barium cyanamide (space group R-3m) | DFT-r2SCAN | E_form -0.9 eV per atom; vs experiment: BaCN2 (phase not stated): formation enthalpy -63.6 kcal/mol (298 K)
AgSc3S4Cl2 (space group P1) | DFT-r2SCAN | E_form -1.9 eV per atom
YBiO3 (space group Pnma) | DFT-r2SCAN | E_form -2.5 eV per atom
MgMo2O4 (space group Fd-3m) | r2SCAN+U | E_form -2.2 eV per atom
CrAlB4 (space group P6/mmm) | DFT-r2SCAN | E_form -0.2 eV per atom
Rb5SiO4(OH) (space group C2/m) | DFT-r2SCAN | E_form -2.0 eV per atom
HfNiAs (space group R3m) | DFT-r2SCAN | E_form -0.8 eV per atom
AgSc(CO3)2 (space group P63/m) | DFT-r2SCAN | E_form -1.9 eV per atom
In2Ti2Nb2N3 (space group R-3m) | DFT-r2SCAN | E_form -1.2 eV per atom
Zr2VAl3 (space group Cmcm) | DFT-r2SCAN | E_form -0.5 eV per atom
CsAg2I3 (space group P21) | r2SCAN+rVV10 | E_form -0.8 eV per atom
Ta6Nb2PS (space group P4mm) | DFT-r2SCAN | E_form -0.4 eV per atom
Pt4CuAg2Au5 (space group Amm2) | DFT-r2SCAN | E_form 0.0 eV per atom
Al2VS4 (space group Pnma) | r2SCAN+rVV10 | E_form -1.3 eV per atom
NbPd2Pt (space group Pmmn) | DFT-r2SCAN | E_form -0.6 eV per atom
mercuric chromate (space group C2/c) | r2SCAN+U | E_form -1.2 eV per atom
Li3InN2 (space group Ibam) | DFT-r2SCAN | E_form -0.3 eV per atom
Sr2MgSb2 (space group P42/mcm) | r2SCAN+rVV10 | E_form -1.1 eV per atom
Tl8Ge5O14 (space group R-3c) | DFT-r2SCAN | E_form -1.4 eV per atom
Ba3Ge4Te (space group I4/mcm) | r2SCAN+rVV10 | E_form -1.0 eV per atom
Ba5SrFe4O12 (space group Cmmm) | r2SCAN+U | E_form -2.5 eV per atom
Mn4Co4Rh4SnSb3 (space group Cmmm) | DFT-r2SCAN | E_form -0.3 eV per atom
Bi(OH)2F (space group Pmmn) | r2SCAN+D4 | E_form -1.5 eV per atom
KBiO3 (space group Pnma) | BEEF-vdW | E_form -1.1 eV per atom
Cd14TiTe16 (space group P-42m) | r2SCAN+rVV10 | E_form -0.5 eV per atom
K2LiAg3Sb2S8 (space group P-4) | DFT-r2SCAN | E_form -0.6 eV per atom
antiperovskite Ni3CdN | DFT-r2SCAN | E_form -0.1 eV per atom
Li8PbBi2ZnO12 (space group P2) | DFT-r2SCAN | E_form -1.6 eV per atom
VCoRuGa (space group F-43m) | DFT-r2SCAN | E_form -0.4 eV per atom
BiTcO5 (space group P-1) | r2SCAN+rVV10 | E_form -1.5 eV per atom
ZnPt2Ru3O12 (space group Cmm2) | DFT-r2SCAN | E_form -1.0 eV per atom
Zr18O4N17 (space group C2/m) | DFT-PBEsol | E_form -2.1 eV per atom